Simulation summary

pyrite-type GeN₂, Cl at the Ge position (Cl_Ge), substituted fraction x = 1/8 by DFT-r2SCAN → unit-cell parameter a 4.756 Å, mean distance between the dopant and its 6 nearest neighbours 2.218 Å, volume change per atom 4.738 %
Ir₂MgNb₂(100) surface in P4/mbm, 7.6 Å thick layer by HSEsol → density of electronic states g(E) within roughly 0.2 eV on either side of the Fermi level 0.657 states/eV per atom
B₄CrW₃ in P1, Se at the B position (Se_B) (site 4 of 4), substituted fraction x = 1/16 by DFT-HSE06 → substitution energy E_sub 5.34 eV
YAuGa6 in P4/mmm, Li substituting for Au, 1 in 4 by DFT-r2SCAN → density of electronic states g(E) within roughly 0.4 eV on either side of the Fermi level 0.237 states/eV per atom
Al₂As₃Ga₃PSb in C2 by DFT-HSE06 → crystallographic density D_x 4.528 g/cc, mean distance to the closest neighbouring atom 2.453 Å, unit-cell parameter a 5.728 Å, unit cell dimension b 28.64 Å, c-axis lattice parameter 5.727 Å, lattice parameter β (conventional cell) 90.02 deg
CuTaTi(100) surface in P4/nmm, 4.8 Å thick layer by optB88-vdW (remark: doubtful: it includes the strain energy of another functional's geometry) → surface energy per unit area 2.26 J/m²
AsNiS in P2₁3, neutral S-on-As antisite defect (S_As), 24-atom host supercell by rVV10 → density of electronic states g(E) within roughly 0.4 eV on either side of the Fermi level 0.531 states/eV per atom
rock-salt ScSe(110) surface, 3.8 Å thick layer by BEEF-vdW → density of electronic states g(E) within roughly 0.2 eV on either side of the Fermi level 1.125 states/eV per atom
CuPd₄Sn in C2/m by DFT-PBEsol → E_form -0.34 eV atom⁻¹
C₂Hf₄N₃Nb in I4mm, neutral H interstitial defect (Hᵢ), 50-atom host supercell by DFT-r2SCAN → maximum atomic displacement in the host lattice 0.154 Å
K2TiNbO6 in P4mm, Bi substituting for Ti, 1 in 4 by HSE03 → net spin magnetisation per cell 2.999 μ_B, largest single-site spin moment (m_max) 0.437 μ_B
Mg₃O₈Sn₅ in Pm, neutral O vacancy (V_O) (site 4 of 8), supercell size: 32 atoms, reference: pure elements by HSE06+D3(BJ) (remark: doubtful: it includes the strain energy of another functional's geometry) → defect formation enthalpy ΔH_f 4.36 eV